Simulation summary

## orthorhombic VKCl5 in Imm2, No. 44
r²SCAN+U+rVV10 results
electron band mass: 13.00 m_e

## tetragonal MnSr2TlO5 in P4/mmm, No. 123
r²SCAN+U results
electron band mass: 0.59 m_e

## rhombohedral MgPbAg2Cl6 in R3, No. 146
r²SCAN+rVV10 results
electron band mass: 1.20 m_e

## triclinic C20H34N2NiO10 in P-1, No. 2
r²SCAN+rVV10 results
electron band mass: 32.00 m_e

## monoclinic SnCrMgLaO6 in Pc, No. 7
r²SCAN+U results
electron band mass: 1.50 m_e

## CsClO2 in Cmcm
r²SCAN results
electron band mass: 0.89 m_e

## Na3Ac2USe6 in C2/m
r²SCAN+rVV10 results
electron band mass: 0.47 m_e

## monoclinic C18H30Ni2O24Zn in C2, No. 5
r²SCAN+U+rVV10 results
electron band mass: 45.00 m_e